Simulation summary

GGA-PBEsol run on Mn2FeTaO6 in R3, Ag substituting for Mn (site 1 of 2), 1 in 8 finished: calculated energy separation between the highest filled and lowest empty states = 0.000 eV
HISS run on TlCoBiCl₆ (112̄0) in P312, thickness t = 6.7 Å finished: net spin moment = 0.33 μ_B/atom
vdW-DF3-opt1 run on ScPd₂Ag in P4/mmm, substitutional Li on the Ag site, 1 of 8 replaced finished: D(E) averaged from about 0.4 eV below to about 0.4 eV above E_F = 0.492 states/eV per atom
MS-B86bl run on Li₄Al₃GaSe₈ in I4̄m2 (remark: doubtful: it includes the strain energy of another functional's geometry) finished: mixing energy relative to LiGaSe₂ and LiAlSe₂ in the P4̄m2 structure = 0.399 meV atom⁻¹
GGA-PBEsol run on KTlLiRhF₆ in F4̄3m finished: m_e* = 1.98 m0
optB88-vdW run on CaNi₃Al₂ in P6/mmm, substitutional Ba on the Ca site, 1 of 6 replaced finished: D(E) averaged from about 0.4 eV below to about 0.4 eV above E_F = 0.449 states/eV per atom
vdW-DF3-opt2 run on IrSn2 in Fm-3m, Sb substituting for Sn, 1 in 16 finished: ΔE_sub = 0.08 eV
LAK run on ScSb₃Se₄Te₂, substitutional Cd on the Sb site (site 3 of 3) in a sheet, 1 of 6 replaced (remark: doubtful) finished: total spin magnetic moment of the cell = 0.001 μB, highest spin moment of any atom = 0.000 μB
HSE run on LuCuO₃ (100) in Pnma, thickness t = 6.1 Å finished: EA = 5.25 eV
HSE run on aluminium oxide (Al₂O₃) in Cmc2₁ finished: calculated lowest direct band-gap energy E_dir = 6.071 eV [experiment: Al2O3 (hR10, R-3c): band gap = 8.7 eV (ceramic, >99% purity)]
GGA-PBEsol run on Pd₈Zn₂Se in P4/mmm, neutral vacant Se site, 44-atom cell, chemical potentials of the pure elements finished: energy of formation = 2.76 eV
HISS run on CaLa₂Te₃, (101̄0)-oriented slab, slab thickness ca. 12 Å, Miller indices {211} in the underlying cubic lattice, Y substitution at the outermost La positions (remark: doubtful: this k-mesh is coarse for a metal) finished: WF = 3.64 eV